Calculated properties

Compound; Space group; System; lab value; Theory; Remark; Result
Ta2W3Ti2; R-3m; on the lattice of Ta2W3Mo2; -; r2SCAN+SOC; -; electronic DOS in a window of about ±0.2 eV centered on the Fermi energy 1.180 states/eV per atom
CaZrN2; R-3m; -; -; r2SCAN meta-GGA; -; "density 4.961 g/cm³; average nearest-neighbor distance ⟨d_NN⟩ 2.318 Å; lattice parameter along the a axis 3.314 Å; cell length c 16.82 Å; ⟨d⟩ from the Zr site to its 6 NNs 2.259 Å"
Zn2GeO4; I-42m; on the lattice of Zn2SiO4; unstrained Zn2GeO4 (R-3): band gap 4.9 eV (300 K); DFT-LDA; -; calculated bandgap 2.12 eV
Al2B3N5; I-4m2; -; -; DFT (PBEsol); without LO-TO splitting; highest Γ-point phonon frequency 1119 cm-1
zinc-blende SiGe; -; +1.5% biaxial strain in the (111) plane, other dimensions held; -; r2SCAN meta-GGA; -; "strain energy 6.107 meV atom⁻¹; average in-plane normal stress (+ tensile, − compressive) 3.087 GPa"
hexagonal WSi2; P6_222; -; WSi2 (I4/mmm): shear modulus 204 GPa, Young's modulus 468 GPa; PET-OMAD-S (machine-learned potential); -; "Hill-averaged shear modulus G_H 136.0 GPa; VRH Young's modulus 336.9 GPa; elastic stiffness coefficient c11 409.4 GPa; elastic stiffness coefficient c12 88.50 GPa; elastic stiffness coefficient c13 142.1 GPa; elastic stiffness coefficient c33 372.3 GPa"
ScTiFe2Re2; Imm2; -; -; SOGGA; -; "electronic DOS in a window of about ±0.4 eV centered on the Fermi energy 1.043 states/eV per atom; spin polarization near the Fermi level -1.64 %; maximum spin magnetic moment on a single atom 1.394 μB"
Li2LuYSe4; P2/m; -; -; PET-MAD-S 1.6 (machine-learned potential); -; cell volume per atom 22.6 Å³/atom
Ir2PtNi; I-4m2; -; -; DFT (PBEsol); without LO-TO splitting; highest Γ-point phonon frequency 226 cm-1
BeZnGe2Sb3P; P1; on the lattice of BeZnSi2Sb3P; -; DFT (PBEsol); doubtful: the gap is so narrow that the bands may be crossed or inverted; calculated direct band gap 0.383 eV
CaSnF6; P312; -; -; DFT (PBEsol); without LO-TO splitting; highest Γ-point phonon frequency 576 cm-1
In4GaP4Sb; Imm2; at 1.5 GPa; -; r2SCAN meta-GGA; without LO-TO splitting; highest Γ-point phonon frequency 340 cm-1
Al6P2AsSb3; P3m1; -1.5% biaxial strain in the (11-20) plane; -; r2SCAN meta-GGA; -; "strain energy 5.050 meV atom⁻¹; average in-plane normal stress (+ tensile, − compressive) -2.151 GPa"
Pb2SnS2Te; P-3m1; -; -; DFT (PBEsol); without LO-TO splitting; highest Γ-point phonon frequency 216 cm-1
RuCu3Ni2; P3m1; -; -; vdW-DF-cx; -; calculated bandgap 0.00 eV
SrPbO2; Pmmn; -; -; HSE06 hybrid DFT; -; calculated bandgap 2.07 eV